{"formula": "tetragonal Cd1 Ga2 Ir2", "sg": "P4/mbm", "xc": "DFT-PBEsol", "average volume per atom [Å³ per atom]": 15.3}
{"formula": "tetragonal Ag1 Ga1 O4 Zn2", "sg": "I-42m", "case": "at 16 GPa", "xc": "DFT-HSE06", "average volume per atom [Å³ per atom]": 11.3}